gaseous TeH(OSiMe3), name: hydrido(trimethylsiloxo)tellurium | CCSD(T)//ωB97X-D3(BJ) (remark: not checked against measurements) | vertical ionization energy: 8.36 eV | adiabatic ionization energy: 8.03 eV | adiabatic electron affinity: 1.04 eV | anion vertical detachment energy: 2.25 eV
gaseous CrS, name: chromium monosulfide | ωB97M-V//ωB97X-D3(BJ) (remark: spin-contaminated) | ground-state spin multiplicity: 5
anatase titanium(IV) oxide (space group I4₁/amd, #141), Hᵢ–Hᵢ complex, charge +2, C2h symmetry | PBEsol at r2SCAN's lattice | bond length H-O (the 2nd shortest at the defect): 0.991 Å | distance H···O (to the nearest acceptor that the other of the defect's two H faces): 2.118 Å | bond length H-O (the shortest at the defect): 0.991 Å | distance H···O (to the nearest acceptor that one of the defect's two H faces): 2.118 Å
vitreous Al₂O₃, reaction Al-O + HCl → Al-Cl + H-O of one molecule with one Al-O bond, at one 1.83 Å bond picked as typical, with the attacked Al bonded to 5 O, and the leaving O to 3 Al at angles of 98° and 107° to the bond, in the product | r2SCAN+rVV10 (remark: a learned potential made the glass; other bonds change too; the molecule falls apart with no barrier; the attacked bond doesn't fully break) | Bader charge of the attacked Al: 2.51 e | Bader charge of the leaving O: -1.53 e | Bader charge of the molecule's Cl: -0.86 e | Bader charge of the transferred H: 0.64 e
W on In's site with added H near the interface of amorphous Al2O3 on bixbyite In2O3(001), 6.6 Å into the bixbyite In2O3 from interface 1 | HSE06 (remark: one site in one model; the passivant doesn't stay bonded at the defect; an unsure charge correction; not checked against measurements) | passivation reaction energy (negative if exothermic) exchanging atoms with H2 molecules (Fermi level at mid-gap of bixbyite In2O3): -1.22 eV
Sb_5 cluster on the clean Ti-terminated TiN(111) surface, lowest form found, unreacted with the surface | r2SCAN+rVV10 (remark: this method missed its lab check; a larger cell may hold a lower, longer shape; the program warned about an electronic state; the slab's magnetism may be an artefact) | energy to detach one atom as an isolated adatom: -0.39 eV
Si(110) with hydrogen termination, reaction SiH3CH3(g) + H* → SiH2CH3* + H2(g) (exchange with a surface group; the molecule's Si atom gives one of its own H atoms to the leaving group, and takes the surface's) at a surface Si atom, 1.25 nm² cell | r2SCAN+rVV10 (remark: not checked against measurements; a lower path may exist) | activation barrier (from the adsorbed state): 2.54 eV | transition-state energy (relative to the separated reactants): 2.34 eV | reverse barrier (from the adsorbed products): 2.42 eV | overall barrier (largest rise from any state to a later one, desorption included): 2.54 eV
2×1-reconstructed Si(001), otherwise H-terminated, reaction Br* + H* → HBr(g) (recombinative desorption) at neighbouring atoms of two dimers in one row (Ge-Br and Ge-H), 2.36 nm² cell | HSE06-D3(BJ)//r2SCAN+rVV10 (remark: not checked against measurements) | reaction energy (to the separated products): 2.65 eV
free-standing Hf₀.₅Zr₀.₅O₂ slab (parent phase: tetragonal P42/nmc, orientation: (110), cation layers: 3), indexed on a 3.6 × 3.6 × 5.2 Å cell, Hf and Zr in alternate planes, bare | one-shot HSE06 on r2SCAN+rVV10 orbitals and geometries (remark: not checked against measurements; the film left that phase as it relaxed, and what it became depends on the search) | excess energy per surface area (mean of both faces, relative to the crystal): 1.194 J/m² | energy relative to the bulk monoclinic (P21/c) phase: 777.7 meV per cation
bare (0001) face of ruthenium, reaction [C3H8N]* + HfCl4 → Cl* + [C3H8N]HfCl3* at a full inhibitor layer of trimethylamine (bound by NMe3 → C3H8N* + ½ H2; 3.2 per nm²), 1.57 nm² cell, gas at 10 Pa | transition-state theory on rev-vdW-DF2//r2SCAN+rVV10 (remark: not checked against measurements; from a constrained structure, not a true saddle; the product can fall back, so it assumes a further step that takes 1 s; the top may be a constrained point on the way into the layer; with estimated vibrations) | log10 of the net rate per site in s⁻¹, ignoring competing reactions (150 °C): -3.2 | log10 of the net rate per site in s⁻¹, ignoring competing reactions (250 °C): -5.1 | log10 of the net rate per site in s⁻¹, ignoring competing reactions (350 °C): -6.4
amorphous HfO₂ surface bearing 6.7 OH groups per nm², reaction O-H* + HfCp(NMe2)3 → O-Hf(C5H5)(NMe2)2* + HNMe2 (HfCp(NMe2)3 = (cyclopentadienyl)tris(dimethylamido)hafnium) at a full inhibitor layer of pivalic acid (bound by tBuCOOH + OH* → C5H9O2* + H2O; 3.3 per nm²), less one molecule per cell,, 1.19 nm² cell | optB88-vdW//r2SCAN+rVV10 (remark: not checked against measurements; one patch of a glass that a learned potential made) | transition-state energy (relative to the separated reactants): 1.06 eV | activation barrier (from the adsorbed state): 2.47 eV | shift of the transition-state energy by the inhibitor (inhibited less uninhibited surface, each at its best site): 2.79 eV | reaction energy (from the separated reactants to the adsorbed products): -0.16 eV | reaction energy (from the separated reactants to the separated products): -0.47 eV
amorphous oxide with a metal composition of In:Ga:Zn = 2:2:1, O atom (bonded to 2 Ga and 2 Zn; to 2 Ga and 1 Zn without the defect; 3.54 Å from the defect) at interstitial H (charge -1; as a hydroxyl; nearest metals In at 2.5 Å, Zn at 2.5 Å, In at 2.9 Å, Zn at 3.0 Å and In at 3.2 Å) | r2SCAN (remark: such values missed their lab check; a learned potential made the glass; metals trap two of the electrons, and in HSE06 such forms are almost never as stable as charge +1; includes a lasting rearrangement of the glass; the sign means little, as η is near 1) | quadrupole coupling C_Q of ¹⁷O: 1.75 MHz | field-gradient asymmetry η: 0.99
vitreous SiO₂, reaction Si-O + NH3 → Si-NH2 + H-O of one molecule with one Si-O bond, at one 1.63 Å bond picked as typical, with the attacked Si bonded to 4 O, and the leaving O to 2 Si at an angle of 125° to the bond, in the product | r2SCAN+rVV10 (remark: a learned potential made the glass; other bonds change too) | Bader charge of the attacked Si: 3.23 e | Bader charge of the leaving O: -1.44 e | Bader charge of the molecule's N: -1.66 e | Bader charge of the transferred H: 0.63 e
gaseous GaF2Br, name: bromodifluorogallium | binary-encounter-Bethe (BEB) theory on Hartree-Fock orbitals with an ωB97M-V threshold (remark: not checked against measurements) | peak total electron-impact ionization cross section: 7.64 Å² | electron energy at the peak of the ionization cross section: 91 eV
CH₂C(ads) → CHC(ads) + H(ads) on Al₃Sc(111) with mixed Al/Sc termination | r2SCAN+rVV10//rev-vdW-DF2 (remark: the same calculation in rev-vdW-DF2 missed its lab check) | activation barrier from the adsorbed reactant: 1.01 eV
gaseous SiCl(OH)3, name: chlorotrihydroxysilane | r2SCAN-D4//ωB97X-D3(BJ) (remark: not checked against measurements) | vertical ionization energy: 11.06 eV | adiabatic ionization energy: 10.67 eV
bare CoSi2(111), ending in a Si-Co-Si trilayer, S atom (bonded to C, and to Si of the surface) of intact adsorbed COS, coverage 0.91 per nm² | r2SCAN on r2SCAN+rVV10 geometries (remark: at best metastable, as a reacted form is lower) | Bader charge of S (ground state): -0.34 e | Bader charge of S (with the core hole, counting its charge): -0.33 e | adsorbate's gain of Bader electrons with the core hole (which overstates the charge transfer): 0.72
formation of F* and H* from HF* on a γ-TiAl(110) slab terminated by its Al layer | optB88-vdW//rev-vdW-DF2 (remark: the same calculation in rev-vdW-DF2 missed its lab check) | activation barrier from the adsorbed reactant: 0.21 eV | energy of the transition state relative to the gas-phase reactant: -0.06 eV
the aqueous cleavage of the Si-N bond of Si(OH)2-NH in the ring Si(OH)2NH(SiH2NH) (a cluster model of silicon nitride) by OH⁻, 3 further explicit waters, etchant at 1 mol/L, associative path | r2SCAN-D4/SMD//B3LYP-D4 (remark: this method missed its lab check; ωB97M-V's Si-N barriers are far below those from measured etch rates) | Gibbs energy barrier at 25 °C (largest rise from the reactants or any minimum reached first): 41.2 kJ/mol | log10 of the Eyring rate per bond in s⁻¹ (25 °C, 1 mol/L of etchant): 5.6
(011̄2) InF₃ surface, reaction In(TMEDA)* + 3 F* → In vacancy + InF3(TMEDA)(g) (TMEDA = tetramethylethylenediamine) at a top In atom (originally bonded to 6 F), 1.17 nm² cell | r2SCAN+rVV10 (remark: not checked against measurements) | desorption energy of the etch product: 4.79 eV
Al(CH₂CHCH₂)(CH₃)₂ on Al/Ir-terminated IrAl(110) | rev-vdW-DF2 (remark: some starts fell apart, so it may be short-lived) | zero-point energy change on adsorption: 0.05 eV | net Bader charge on the adsorbate: 0.25 e | work function change on adsorption (one adsorbate per 1.02 nm²): -0.65 eV | highest harmonic wavenumber of the adsorbate: 3061 cm-1
GeH₂(SiH₃)–SiH₃ + H2O (aqueous Ge–Si cleavage assisted by NH₃, SiGe cluster model), 3 further explicit waters, etchant at 1 mol/L, direct path with no adduct | PBE0-D3(BJ)/SMD//B3LYP-D4 (remark: this method missed its lab check; ωB97M-V's barriers for Ge and SiGe are far above those from measured etch rates) | Gibbs energy barrier at 25 °C (largest rise from the reactants or any minimum reached first): 152.8 kJ/mol | log10 of the Eyring rate per bond in s⁻¹ (25 °C, 1 mol/L of etchant): -14.0
gas-phase dissociative electron attachment e⁻ + Hnacnac → CH3NHCCHC(CH3)NCH3⁻ + CH3, parent molecule: N,N'-dimethyl-2,4-pentanediimine (enamine) | r2SCAN-D4//ωB97X-D3(BJ) (remark: not checked against measurements) | thermochemical threshold energy at 0 K: 2.83 eV
amorphous indium gallium oxide with an atomic In:Ga ratio of 2:1, O atom (bonded to 2 In and 1 Ga at 1.91 to 2.19 Å), defect-free, quenched sample 1 | LAK on r2SCAN geometries (remark: such values missed their lab check; a learned potential made the glass) | quadrupole coupling C_Q of ¹⁷O: 4.27 MHz
gas-phase protolysis MoCp(CO)2(NO) + HI → MoI(CO)2(NO) + CpH | PW6B95-D3(BJ)//ωB97X-D3(BJ) (remark: the same calculation in ωB97M-V missed its lab check on transition metals' reaction enthalpies) | reaction enthalpy at 298 K: 94.6 kJ/mol
gas-phase conversion of MoO₂I₂ to MoO₂(NH₂NH)I via protonolysis by N₂H₄ with release of HI | ωB97M-V//ωB97X-D3(BJ) (remark: this method missed its lab check on transition metals' reaction enthalpies) | reaction enthalpy at 298 K: 7.7 kJ/mol | Gibbs energy of reaction at 100 °C and 1 bar: 12.4 kJ/mol | Gibbs energy of reaction at 200 °C and 1 bar: 13.5 kJ/mol | Gibbs energy of reaction at 300 °C and 1 bar: 14.4 kJ/mol | Gibbs energy of reaction at 400 °C and 1 bar: 15.1 kJ/mol
a-InGaZnO₄ (low density, 4.75 g/cc), O atom (bonded to 2 Ga and 1 Zn; 2.95 Å from the defect) at interstitial H (charge -1; as H on metal; nearest metals In at 1.8 Å, Ga at 3.0 Å, Ga at 3.0 Å, In at 3.0 Å and Zn at 3.1 Å) | r2SCAN (remark: not checked against measurements; a learned potential made the glass; usually not the lowest form at this charge; without the cell's charged background, about 0.2 eV higher per unit of positive charge; with the core hole its sign may differ) | initial-state O 1s binding-energy shift (relative to its element's mean in the defect-free film): 0.35 eV | initial-state O 1s binding-energy shift (relative to the same atom without the defect): -0.13 eV
one Br dopant at a first-layer Rh lattice site of the Rh(111) slab, Br relaxes off the site | r2SCAN+rVV10 on rescaled rev-vdW-DF2 geometries (remark: the same calculation in rev-vdW-DF2 missed its lab check on pure metals; the slab may have a lower magnetic state; metastable, as the impurity lies lower away from the site) | substitution energy (Br taken from gaseous HBr minus ½ H2, Rh returned to solid Rh): -0.43 eV | segregation energy (from the like site 4.3 Å deep, negative if this site is favored): -3.87 eV
amorphous-phase Ga₂O₃, Ga atom (bonded to 4 O; 3.60 Å from the defect) at an O vacancy holding one H (charge -1; as H on metal; the missing O was bonded to 3 Ga; nearest metals Ga at 1.7 Å, Ga at 1.9 Å, Ga at 2.2 Å, Ga at 2.7 Å and Ga at 3.2 Å) | r2SCAN (remark: such values missed their lab check; a learned potential made the glass; metals trap two of the electrons, and in HSE06 such forms are almost never as stable as charge +1) | quadrupole coupling C_Q of ⁷¹Ga: 4.1 MHz | field-gradient asymmetry η: 0.78
ZrO₂:(La,F) in the polar Pca2₁ phase, 12.5% cation-site La and 6.25% anion-site F, stress-free, one quasi-random Zr28La4O60F4 cell, single domain, axis 1 the long one and 3 along the polarization as counted from fluorite | LDA (remark: not checked against measurements) | piezoelectric constant d33: -2.9 pm/V | piezoelectric constant d31: -1.0 pm/V | piezoelectric constant d32: -2.0 pm/V | piezoelectric constant d15: -1.1 pm/V | piezoelectric constant d24: 8.7 pm/V | piezoelectric constant d33,f of a clamped film (along c): -3.99 pm/V
gas-phase dissociative ionization e⁻ + Rh(acac)(C2H4) → Rh(acac) + C2H4⁺ + 2 e⁻, acac: acetylacetonato | PBE0-D3(BJ)//ωB97X-D3(BJ) (remark: not checked against measurements; a ground state's spin is unsure) | thermochemical threshold energy at 0 K: 12.15 eV
gaseous Co(NO), name: nitrosylcobalt | B2GP-PLYP-D3(BJ)//ωB97X-D3(BJ) (remark: not checked against measurements; the double hybrid and the other functionals disagree; a ground state's spin is unsure; lacks the spin-orbit correction) | adiabatic ionization energy: 6.50 eV